PBEsol ΔSCF on r2SCAN geometries run on 2H-MoS2 in P63/mmc, Se on S's site next to Ti on Mo's site, 2H polytype, at the measured lattice, charge -2, atom: Se with 1 Ti at 2.52 Å, 2 Mo at 2.52 Å and 7 S at 3.18 to 3.22 Å, part of the defect (remark: such values missed their lab check, which had only other elements) finished: core-level Se 3d binding-energy shift (relative to Se on S's site at charge 0) = -1.21 eV